{"formula": "W-for-Ti substitution at the (131) twin interface in TiSi2 with the C54 structure", "case": "Ti-site substitution at a distance of 0.4 Å from the boundary plane, 0.73 nm² per solute atom, lattice parameters ordered a < b < c", "xc": "r²SCAN", "remark": "not checked against measurements", "E_seg relative to a substitutional site in bulk TiSi2 (negative if bound) [eV]": 0.09}